Task: estimate the r2SCAN+rVV10 result for monoclinic Hf3ZrN (hafnium zirconium nitride) [P2/m, #10].
Answer: G 84 GPa and Young's modulus 210 GPa

Task: estimate the r2SCAN+rVV10 result for Pd5Bi2 [C2/m].
Answer: G 31 GPa and Young's modulus 87 GPa

Q: What does r2SCAN+U give for rhombohedral MgFe2Ti2SnP6O24 [R3, #146]?
A: The G is 53 GPa and the Young's modulus is 139 GPa.

Task: estimate the r2SCAN result for orthorhombic MnFeB3 (manganese iron boride) [Cmcm, #63].
Answer: G 171 GPa and Young's modulus 409 GPa

Task: estimate the r2SCAN+rVV10 result for rhombohedral Cd3In2Te6 (cadmium indium telluride) [R3, #146].
Answer: G 13 GPa and Young's modulus 34 GPa

Task: estimate the r2SCAN result for LiCrTiO4 [Imma].
Answer: G 77 GPa and Young's modulus 196 GPa

Q: What does r2SCAN give for orthorhombic Zr2Pd2Au intermetallic [Cmcm, #63]?
A: The G is 50 GPa and the Young's modulus is 134 GPa.

Q: What does r2SCAN give for orthorhombic HfNb3C (hafnium niobium carbide) [Pnma, #62]?
A: The G is 87 GPa and the Young's modulus is 226 GPa.

Q: What does r2SCAN give for trigonal Zr6N (zirconium nitride) [P-3m1, #164]?
A: The G is 50 GPa and the Young's modulus is 131 GPa.

Task: estimate the r2SCAN+rVV10 result for orthorhombic MgGa2SnN4 (magnesium gallium tin nitride) [Pmn2_1, #31].
Answer: G 84 GPa and Young's modulus 216 GPa

Task: estimate the r2SCAN+rVV10 result for cubic Cu6VWSe8 (copper vanadium tungsten selenide) [F-43m, #216].
Answer: G 18 GPa and Young's modulus 48 GPa

Q: What does r2SCAN give for Ni3Si4 [R-3m]?
A: The G is 69 GPa and the Young's modulus is 183 GPa.

Q: What does r2SCAN give for G-phase Co16Zr6Ge7?
A: The G is 102 GPa and the Young's modulus is 256 GPa.

Q: What does r2SCAN give for tetragonal Ba3SiO5 [I4/mcm, #140]?
A: The G is 40 GPa and the Young's modulus is 103 GPa.

Q: What does r2SCAN+rVV10 give for hexagonal Sc5CuIn3 intermetallic [P6_3/mcm, #193]?
A: The G is 45 GPa and the Young's modulus is 113 GPa.

Task: estimate the r2SCAN result for Bi7Ta3O18 [P1].
Answer: G 49 GPa and Young's modulus 122 GPa

Task: estimate the r2SCAN result for rocksaline MoMgN2.
Answer: G 202 GPa and Young's modulus 483 GPa

Task: estimate the PBEsol result for triclinic Ca3Ga3N5 (calcium gallium nitride) [P-1, #2].
Answer: G 48 GPa and Young's modulus 125 GPa

Task: estimate the r2SCAN+rVV10 result for rhombohedral Bi3InSe6 (bismuth indium selenide) [R3m, #160].
Answer: G 16 GPa and Young's modulus 41 GPa

Task: estimate the r2SCAN+rVV10 result for monoclinic Nb2Te2S [P2_1/m, #11].
Answer: G 40 GPa and Young's modulus 101 GPa

Task: estimate the r2SCAN+rVV10 result for TiSn3Ge8Te12 [Cm].
Answer: G 23 GPa and Young's modulus 58 GPa

Q: What does r2SCAN+D4 give for rhombohedral PtTe (platinum telluride) [R-3m, #166]?
A: The G is 28 GPa and the Young's modulus is 73 GPa.

Task: estimate the r2SCAN result for monoclinic Mn6Fe2Co intermetallic [P2_1/m, #11].
Answer: G 67 GPa and Young's modulus 164 GPa

Task: estimate the r2SCAN+rVV10 result for monoclinic Sr2CdIn3 intermetallic [Cm, #8].
Answer: G 28 GPa and Young's modulus 69 GPa

Task: estimate the r2SCAN result for orthorhombic Fe5Co6Al intermetallic [Immm, #71].
Answer: G 122 GPa and Young's modulus 304 GPa

Task: estimate the r2SCAN result for hexagonal SrPd2Pt3 intermetallic [P6/mmm, #191].
Answer: G 71 GPa and Young's modulus 184 GPa

Q: What does r2SCAN give for cubic La3Sn intermetallic [Pm-3m, #221]?
A: The G is 25 GPa and the Young's modulus is 62 GPa.

Task: estimate the r2SCAN result for tetragonal LaGaAl3 intermetallic [I4mm, #107].
Answer: G 34 GPa and Young's modulus 90 GPa

Q: What does r2SCAN give for Ti8GeSi7 [P-1]?
A: The G is 102 GPa and the Young's modulus is 250 GPa.

Q: What does r2SCAN+rVV10 give for Cu7Si [Fm-3m]?
A: The G is 58 GPa and the Young's modulus is 157 GPa.

Q: What does r2SCAN give for orthorhombic Ti4SiC2 [Cmcm, #63]?
A: The G is 123 GPa and the Young's modulus is 304 GPa.

Q: What does r2SCAN+rVV10 give for tetragonal Y5Te4Se [I4/m, #87]?
A: The G is 28 GPa and the Young's modulus is 75 GPa.